polar orthorhombic (Pca21) ZrO2 with Ti on 6.25% of the cation sites, (111) film at -2% biaxial strain, one quasi-random Zr30Ti2O64 cell by r2SCAN+rVV10 -> average volume per cation 32.78 Å^3, mean polar displacement of the anions from their fluorite sites 0.306 Å, mean biaxial stress (tension positive) -8.2 GPa
NaCl-type Al0.83Sc0.17N with Gd substituting 16.7% of the cations, stress-free, one quasi-random Al32Sc8Gd8N48 cell by r2SCAN+rVV10 -> average volume per cation 20.38 Å^3
polar orthorhombic (Pca21) HfO2 with Al on 12.5% of the cation sites and F on 6.25% of the anion sites, stress-free, one quasi-random Hf28Al4O60F4 cell, lowest unconstrained path found for polarization reversal in 32 formula units by r2SCAN+rVV10 (remark: a more distorted form of the stress-free polar phase is lower) -> transition-state cell volume normalised by the number of cation sites 33.18 Å^3, computed bandgap energy (at the transition state) 4.96 eV
antipolar Pbca phase of Hf0.5Zr0.5O2 with 6.25% of the cations replaced by Ga, another 6.25% by Sc and 3.12% of the O atoms removed for charge compensation, stress-free, one quasi-random Hf14Zr14Ga2Sc2O62 cell by r2SCAN+rVV10 -> average volume per cation 32.98 Å^3
Al,Ta-codoped polar orthorhombic HfO2 (Pca2₁) with 6.25% Al and 6.25% Ta on the cation sites, stress-free, one quasi-random Hf28Al2Ta2O64 cell, uniform polarization reversal with the polar and spacer layers swapping roles by r2SCAN+rVV10 -> transition-state cell volume normalised by the number of cation sites 34.41 Å^3, computed bandgap energy (at the transition state) 4.55 eV
wurtzite AlN with Er on 50% of the cation sites, stress-free, one quasi-random Al24Er24N48 cell, uniform polarization reversal through the layered hexagonal structure by r2SCAN+rVV10 (remark: 4f levels left out) -> transition-state cell volume normalised by the number of cation sites 26.35 Å^3, lattice parameter ratio c/a of the transition-state structure 1.285, computed bandgap energy (at the transition state) 1.54 eV
polar o-HfO2 with 6.25% of the cations replaced by Al and 1.56% of the O sites left vacant as compensation, (111) film at -2% biaxial strain, one quasi-random Hf30Al2O63 cell by r2SCAN+rVV10 (remark: the polar phase is strongly distorted) -> average volume per cation 32.57 Å^3, mean polar displacement of the anions from their fluorite sites 0.183 Å, mean biaxial stress (tension positive) -4.7 GPa
charge-compensated Al-doped tetragonal ZrO2 (P42/nmc) with Al on 6.25% of cation sites and vacancies on 1.56% of O sites, clamped to the polar phase's (111) plane at -3% biaxial strain, in its own lowest orientation, one quasi-random Zr30Al2O63 cell by r2SCAN+rVV10 (remark: the tetragonal cell is distorted, and is tetragonal only on average) -> average volume per cation 33.25 Å^3, mean biaxial stress (tension positive) -2.7 GPa
wz-AlN:Be,Sn with 16.7% Be and 16.7% Sn as percentages of all cation sites, stress-free, one quasi-random Al32Be8Sn8N48 cell by r2SCAN+rVV10 -> average volume per cation 21.28 Å^3, c/a ratio 1.605, average internal cell parameter u, in units of c 0.3809
o-HfO2 (Pca2₁, polar), (101) film at -1% biaxial strain, lowest unconstrained path found for polarization reversal in 32 formula units by r2SCAN+rVV10 -> transition-state cell volume normalised by the number of cation sites 32.55 Å^3, computed bandgap energy (at the transition state) 5.01 eV
polar orthorhombic (Pca21) Hf0.5Zr0.5O2 with Y on 12.5% of the cation sites, Ce on 6.25% of the cation sites and compensating vacancies on 3.12% of the O sites, stress-free, one quasi-random Hf13Zr13Y4Ce2O62 cell by r2SCAN+rVV10 (remark: the polar phase is strongly distorted; a more distorted form of the stress-free polar phase is lower) -> average volume per cation 34.51 Å^3, mean polar displacement of the anions from their fluorite sites 0.177 Å
antipolar Pbca phase of ZrO2 with 6.25% Si substitution on the cation sublattice, clamped to the polar phase's (111) plane at +2% biaxial strain, in its own lowest orientation, one quasi-random Zr30Si2O64 cell by r2SCAN+rVV10 -> average volume per cation 34.22 Å^3, mean biaxial stress (tension positive) 7.8 GPa
wz-GaN with a cation-site Sc concentration of 50%, (0001) film at 0% biaxial strain, one quasi-random Ga24Sc24N48 cell by r2SCAN+rVV10 -> average volume per cation 25.26 Å^3, c/a ratio 1.507, average internal cell parameter u, in units of c 0.3997, mean biaxial stress (tension positive) 0.0 GPa
charge-compensated Ca-doped tetragonal ZrO2 (P42/nmc) with Ca on 3.12% of cation sites and vacancies on 1.56% of O sites, clamped to the polar phase's (001) plane at +1% biaxial strain, in its own lowest orientation, one quasi-random Zr31CaO63 cell by r2SCAN+rVV10 -> average volume per cation 34.49 Å^3, mean biaxial stress (tension positive) 4.9 GPa
h-BN-like GaN with 16.7% Nd substitution on the cation sublattice, layers constrained to be planar, stress-free, one quasi-random Ga40Nd8N48 cell by r2SCAN+rVV10 -> average volume per cation 25.09 Å^3, c/a ratio 1.437
polar orthorhombic (Pca21) HfO2 with In on 6.25% of the cation sites and Ta on 6.25% of the cation sites, stress-free, one quasi-random Hf28In2Ta2O64 cell by r2SCAN+rVV10 -> average volume per cation 33.08 Å^3, mean polar displacement of the anions from their fluorite sites 0.285 Å